Simulation summary

We ran r²SCAN+rVV10 on rhombohedral Zr₂Ba₃S₆ (R-3c) and found that its formation energy is -2.2 eV/atom.

When orthorhombic Fe₄ZrSc₂Ge₄ (Immm) is calculated with DFT (r2SCAN), the formation energy is -0.5 eV/atom.

We ran DFT (r2SCAN) on orthorhombic Rh₅Hf₃ (Pbam) and found that its formation energy is -0.9 eV/atom.

We ran DFT (r2SCAN) on Y3CoB7 (Cmcm) and found that its formation energy is -0.6 eV/atom.